Simulation summary

- 4H-silicon carbide [P63mc, No. 186], Au_C defect, 4H, hexagonal C site, charge state +3: HSE06 (partly with r2SCAN force constants) + T-matrix (remark: not checked against measurements; the defect's scattering is probably a little low; a weak resonance can come from the cell's size; from a small supercell, whose images affect the defect strongly) frequency of resonant phonon scattering 2.1 THz